First-principles data

r²SCAN+rVV10 predicts that Hf(NEtMe)4 adsorbed on GaN(0001), with OH on three in four of the top Ga atoms and H2O on the rest (molecularly adsorbed at 0.95 per nm²) (remark: the slab has an unscreened polarization field; the surface is metastable, as it has a lower form) has a shortest bond from adsorbate Hf to surface O of 2.44 angstrom, a minimum H-bond length, surface O-H···N (H···acceptor distance) of 1.85 angstrom, a largest change in hafnium-nitrogen bond length on adsorption of 0.090 angstrom, a largest change in carbon-nitrogen bond length on adsorption of 0.020 angstrom and a largest change in carbon-hydrogen bond length on adsorption of -0.010 angstrom.